Q: What does PBEsol on HSE06 geometries give for a La–H defect pair (La_Zr–Hᵢ) in monoclinic ZrO₂ (charge -1, spin 1/2, about C1 symmetry, nucleus: Zr with 7 O at 2.06 to 2.28 Å, 3.58 Å from the atom with the most spin) (remark: not checked against measurements; this charge is never the stable one)?
A: The C_Q(⁹¹Zr) is -17.6 MHz.

Task: estimate the r2SCAN on HSE06 geometries result for a Sr–Y defect pair (Sr_Hf–Y_Hf) in ordered Hf₀.₅Zr₀.₅O₂ (space group Pc, No. 7) (polar orthorhombic phase, Hf and Zr in alternate (001) planes, charge 0, spin 1/2, about C1 symmetry, nucleus: Zr with 7 O at 2.06 to 2.23 Å, 2.13 Å from the atom with the most spin) (remark: a lower, rearranged state exists).
Answer: C_Q(⁹¹Zr) 30.7 MHz and N↑ − N↓ in the atom's Voronoi cell -0.020 electrons